## α-cristobalite SiO2(101) at a hydroxyl coverage of 4.9 nm⁻² (one OH per silanol Si), reaction B-O-H* + GaMe3 → B-O-GaMe2* + CH4 (next cycle's ligand exchange; following O-H* + BCl3 → O-BCl2* + HCl and then O-BCl2* + H2O → O-BCl(OH)* + HCl and then O-BCl(OH)* + H2O → O-B(OH)2* + HCl; the grafted B is bonded to one O of the surface), 1.63 nm² supercell
rev-vdW-DF2//r²SCAN+rVV10 results
remark: r2SCAN+rVV10 missed its lab check on barriers
activation barrier (from the adsorbed state): 0.88 eV
transition-state energy (relative to the separated reactants): 0.15 eV
reverse barrier (from the adsorbed products): 1.48 eV
overall barrier (largest rise from any state to a later one, desorption included): 0.88 eV

## adsorbate-free Si(001)-(2×1), reaction SiH2Cl2(g) → SiHCl2* + H* (dissociative adsorption) at neighbouring atoms of two dimers in one row (bare Si and bare Si), 2.36 nm² surface cell
HSE06-D3(BJ)//r²SCAN+rVV10 results
remark: r2SCAN+rVV10 missed its lab check on barriers; the path was followed in a higher electronic state
activation barrier (from the adsorbed state): 0.45 eV
overall barrier (largest rise from any state to a later one): 0.45 eV

## Ge(111):H (1 H per top Ge), etch step (*Ge)GeHCl2 + HF(g) + H2O(g) → *GeH + GeHCl2F(g) + H2O(g) (HF breaking the last Ge-Ge back bond, with H2O as the proton's relay), 1.25 nm² surface cell
r²SCAN+rVV10 results
remark: this method missed its lab check on barriers; a lower path may exist
activation barrier (from the adsorbed state): 2.05 eV
transition-state energy (relative to the separated reactants): 1.16 eV
reverse barrier (from the adsorbed products): 1.44 eV
overall barrier (largest rise from any state to a later one, desorption included): 2.05 eV